LAK on r²SCAN geometries gives an H atom (neighbours Ga at 1.60 Å (which has 3 O); nearest O at 2.69 and 2.76 Å) at an O vacancy holding one H (charge 0; as H on metal; the missing O was bonded to 2 Ga and 1 Zn; nearest metals Ga at 1.8 Å, Ga at 2.0 Å, Zn at 2.4 Å, Ga at 3.6 Å and Ga at 3.6 Å) in a-Ga-Zn-O (cation ratio Ga:Zn = 2:1) (remark: a learned potential made the glass; it may ionize in a larger cell; this form is never the stable one in HSE06) a net s spin on the atom (in its PAW sphere) of 0.002 electrons.
r2SCAN predicts that a Ga atom (neighbours O at 1.78, 1.83 and 1.88 Å; H at 2.08 Å; nearest metal In at 2.72 Å; 2.08 Å from the defect) at an O vacancy holding one H (charge 0; as H on metal; the missing O was bonded to 2 In and 1 Ga; nearest metals In at 2.0 Å, In at 2.1 Å, Ga at 2.2 Å, Ga at 3.4 Å and In at 3.5 Å) in amorphous InGaZnO₄ quenched at 270 K/ps (remark: a learned potential made the glass; the structure isn't a minimum in HSE06; this form is never the stable one in HSE06) has a net s spin on the atom (in its PAW sphere) of 0.025 electrons, a net p spin on the atom (in its PAW sphere) of 0.043 electrons and a net d spin on the atom (in its PAW sphere) of 0.016 electrons.